When Mg2SnSe4 (space group Fd-3m) is calculated with r2SCAN meta-GGA (remark: doubtful: the gap is so narrow that the bands may be crossed or inverted), the calculated VBM–CBM gap is 0.04 eV.
We ran DFT (PBEsol) on NbCo2B4 (space group Immm, #71) (in the CrCo2B4 lattice) and found that its calculated VBM–CBM gap is 0.00 eV.
When Cr6FeNi5 (space group Immm, #71) is calculated with DFT (PBEsol), the calculated VBM–CBM gap is 0.00 eV.
When In4Ga2AlAs7 (space group C2, #5) (+0.8% equibiaxial strain in (001)) is calculated with DFT (PBEsol) (remark: doubtful: the gap is so narrow that the bands may be crossed or inverted), the calculated VBM–CBM gap is 0.03 eV.
When Ti2WAl2 (space group C2/m, #12) (+1.2% equibiaxial strain in (001)) is calculated with optB88-vdW, the calculated VBM–CBM gap is 0.00 eV.
We ran DD-r²SCANH on InAl4P4As (space group I-4, #82) and found that its calculated VBM–CBM gap is 2.50 eV.
When unstrained VO2 (monoclinic M) is measured, the band gap is 0.7 eV (approximate, insulating low-temperature phase). We ran PBEsol+DMFT on VO2 (space group Cmcm, #63) (under biaxial strain of +2.25% in the (001) plane, other dimensions fixed) and found that its calculated VBM–CBM gap is 0.67 eV.
We ran HSE06+D3 on C8H7BrSe2 (space group P-1, #2) and found that its calculated VBM–CBM gap is 1.74 eV.
When Ta2Ir5RuGe4 (space group I4/mmm) (on the lattice of Ta2Ir5RuSi4) is calculated with DFT (PBEsol), the calculated VBM–CBM gap is 0.00 eV.
When LaMn2In2B (space group P4/mmm, #123) is calculated with DFT-LDA, the calculated VBM–CBM gap is 0.00 eV.
We ran MVS on WMoPd4 (space group P4/mmm, #123) and found that its calculated VBM–CBM gap is 0.00 eV.
When CoIn2 (space group Fddd) (at 7.5 GPa) is calculated with HSE06 hybrid DFT, the calculated VBM–CBM gap is 0.00 eV.